r2SCAN+rVV10 gives Ge2S5Sc2 in #164 a theoretical lowest direct band-gap energy E_dir of 1.053 eV.
Experimentally, TlBr (Pm-3m) has a smallest direct gap of 3.02 eV. DFT (PBE) predicts that CsCl-type thallium(I) bromide has a theoretical lowest direct band-gap energy E_dir of 1.704 eV.
HSE06 hybrid DFT gives Cs2ClBr in P4/mmm (+3.6% biaxial strain in the (001) plane, other dimensions held) a theoretical lowest direct band-gap energy E_dir of 5.655 eV.
GW (G₀W₀@PBE) gives Al2InSb3 in #156 a theoretical lowest direct band-gap energy E_dir of 0.967 eV.
HSE06 hybrid DFT predicts that Ga2SeTe3Tl2 in #42 (+2% (100) biaxial strain) has a theoretical lowest direct band-gap energy E_dir of 0.797 eV.
In experiments on Cu2O (Pn-3m), the band gap is 2.06 eV (cuprite). DFT (PBE) gives Cu2O (copper(I) oxide) in #224 a theoretical lowest direct band-gap energy E_dir of 0.585 eV.
PBE0@PBE predicts that a two-dimensional (2D) nanosheet of SnSe2 (tin(IV) selenide) (at the lattice parameters of ZrSe2) has a theoretical lowest direct band-gap energy E_dir of 2.482 eV.
DFT (PBEsol) predicts that Ga2InN3 in #8 (-2% (001) biaxial strain) has a theoretical lowest direct band-gap energy E_dir of 0.746 eV.